Computed values

[HISS] Si dangling bond back-bonded to three Si atoms near the HfO₂/Si(001) interface, 0.7 Å into the Si from interface 2, the lower (001) face of Si against HfO2, total charge -1, reaction: Si-H + H in a bond of the channel → bare Si + H2 (remark: one path at one site in one model; only one step of a longer route, starting from an intermediate; the same calculation in HSE06 missed its lab check): forward reaction barrier = 1.11 eV
[HISS] O vacancy near the HfO₂/SiO₂/Si₀.₅Ge₀.₅(001) interface (Si₀.₅Ge₀.₅ strained to Si), 1.1 Å into the amorphous SiO2 from interface 1, the upper (001) face of Si0.5Ge0.5 against SiO2, total charge 0, reaction: Si-Si + H2O → Si-OH + H-Si (remark: one path at one site in one model; may include a change elsewhere in the stack; not checked against measurements): forward reaction barrier = 0.37 eV, reverse reaction barrier = 3.12 eV, energy of the final state relative to the initial state = -2.75 eV
[HISS] an O dangling bond (backed by one Si) near the interface of SiO2 on Si(110), 5.7 Å into the amorphous SiO2 from interface 1, total charge 0, reaction: O-H + H′2 → O-H′ + HH′ (remark: one path at one site in one model; the same calculation in HSE06 missed its lab check): forward reaction barrier = 3.00 eV, reverse reaction barrier = 3.00 eV, energy of the final state relative to the initial state = 0.00 eV
[RPBE] SiO₂ on Si₀.₇₅Ge₀.₂₅(001) with the in-plane lattice parameter of the Si₀.₇₅Ge₀.₂₅ fixed to that of Si, Si dangling bond (backed by two Si and one Ge, a model of the Pb1 centre) near the interface, 1.0 Å into the Si0.75Ge0.25 from interface 1, total charge 0, reaction: Si-H → bare Si + H on a nearby anion (remark: one path at one site in one model; the same calculation in HSE06 missed its lab check): forward reaction barrier = 2.59 eV, reverse reaction barrier = 0.34 eV, energy of the final state relative to the initial state = 2.25 eV
[r²SCAN+rVV10] Ge dangling bond back-bonded to three Ge atoms near the GeO₂/Ge(110) interface, 0.8 Å into the Ge from interface 2, total charge 0, reaction: Ge• + H2 → Ge-H + H (remark: one path at one site in one model; the released atom ends up bonded, not free; not checked against measurements): forward reaction barrier = 1.26 eV, reverse reaction barrier = 0.86 eV, energy of the final state relative to the initial state = 0.40 eV
[r2SCAN] regular silicon–oxygen bond near the interface of HfO₂/SiO₂ on Si₀.₇₅Ge₀.₂₅(001) strained to silicon, 1.7 Å into the amorphous SiO2 from interface 1, the upper (001) face of Si0.75Ge0.25 against SiO2, total charge 0, reaction: among the atoms of Si-O + H2O, a step that breaks Hf-O and O-H and forms O-H and Si-O (remark: one path at one site in one model; a more direct path may be much lower; an end point may not be fully relaxed; not checked against measurements): forward reaction barrier = 3.00 eV, reverse reaction barrier = 0.61 eV
[r2SCAN] nitrogen vacancy near the SiO₂/GaN(11̄00) interface, 6.2 Å into the GaN from interface 1, total charge +2, reaction: H in the N vacancy → the vacancy + H on a nearby anion (remark: one path at one site in one model; a higher saddle may be missing; not checked against measurements): forward reaction barrier = 2.18 eV, reverse reaction barrier = 0.99 eV
[HISS] normal Al-O bond in the near-interface region of the Al₂O₃/4H-SiC(0001) stack, 1.3 Å into the amorphous Al2O3 from interface 1, the Si face, (0001), of 4H-SiC against Al2O3, total charge 0, reaction: Al-O + H2 → Al-H + H-O (remark: one path at one site in one model; the bonds that change differ from those named; not checked against measurements): forward reaction barrier = 1.38 eV, reverse reaction barrier = 0.50 eV, energy of the final state relative to the initial state = 0.88 eV
[HISS] Si DB backed by three N atoms near the interface of Si₃N₄ with the polar faces of Al₀.₂₅Ga₀.₇₅N, 1.0 Å into the amorphous Si3N4 from interface 2, the N face, (000-1), of Al0.25Ga0.75N against Si3N4, total charge 0, reaction: Si-H + H′2 → Si-H′ + HH′ (remark: one path at one site in one model; not checked against measurements): forward reaction barrier = 2.00 eV, reverse reaction barrier = 2.66 eV, energy of the final state relative to the initial state = -0.67 eV
[HSE06] an N dangling bond (backed by three Ga) near the interface of HfO2 on GaN(0001), 1.2 Å into the GaN from interface 2, the N face, (000-1), of GaN against HfO2, total charge +1, reaction: among the atoms of N-H + H on an anion, a step that breaks N-H and O-H and forms N-H and O-H (remark: one path at one site in one model; a more direct path may be much lower; not checked against measurements): forward reaction barrier = 1.39 eV, reverse reaction barrier = 1.39 eV
[r2SCAN] Si dangling bond bonded to two Si atoms and one Ge atom near the SiO₂/strained Si₀.₅Ge₀.₅(001) interface, Si₀.₅Ge₀.₅ at the in-plane lattice constant of Si, 0.8 Å into the Si0.5Ge0.5 from interface 2, total charge +1, reaction: Si-H + H on an anion → bare Si + H2 (remark: one path at one site in one model; the reactants have a lower arrangement; the same calculation in HSE06 missed its lab check): forward reaction barrier = 0.16 eV, energy of the final state relative to the initial state = -0.21 eV
[HSE06] Ge_2Si≡Ge• near SiO₂ on relaxed Si₀.₂₅Ge₀.₇₅(001), 0.5 Å into the Si0.25Ge0.75 from interface 2, total charge 0, reaction: Ge-H + H′2 → Ge-H′ + HH′ (remark: one path at one site in one model; this method missed its lab check): forward reaction barrier = 2.96 eV, reverse reaction barrier = 2.27 eV, energy of the final state relative to the initial state = 0.68 eV
[r2SCAN] intact Si-O bond near the HfO₂/SiO₂/Si(110) interface, 1.0 Å into the amorphous SiO2 from interface 1, the upper (110) face of Si against SiO2, total charge 0, reaction: among the atoms of Si-O + HF, a step that breaks O-H and F-H and forms O-H, Si-F, O-Hf and Si-F (remark: one path at one site in one model; a more direct path may be much lower; not checked against measurements): forward reaction barrier = 0.90 eV, reverse reaction barrier = 0.44 eV
[r²SCAN+rVV10] intact Al–O bond close to the Al₂O₃/In₀.₅Ga₀.₅As(110) interface, 1.8 Å into the amorphous Al2O3 from interface 1, the upper (110) face of In0.5Ga0.5As against Al2O3, total charge 0, reaction: Al-O + H2 → Al-H + H-O (remark: one path at one site in one model; may include a change elsewhere in the stack; not checked against measurements): forward reaction barrier = 0.85 eV, reverse reaction barrier = 0.04 eV, energy of the final state relative to the initial state = 0.81 eV
[HSE06] oxygen vacancy near the a-SiO₂/β-Ga₂O₃(2̄01) interface, 1.0 Å into the β-Ga2O3 from interface 1, total charge +2, reaction: H in the O vacancy + H on a nearby anion → the vacancy + H2 (remark: one path at one site in one model; not checked against measurements): forward reaction barrier = 2.45 eV, reverse reaction barrier = 0.10 eV, energy of the final state relative to the initial state = 2.35 eV
[HSE06] regular O atom near the interface of amorphous SiO2 on rutile SnO2(101), 3.7 Å into the amorphous SiO2 from interface 1, total charge +1, reaction: O-H → H on another O, sought towards the channel's middle (remark: one path at one site in one model; a higher saddle may be missing; the reactants have a lower arrangement; not checked against measurements): forward reaction barrier = 0.58 eV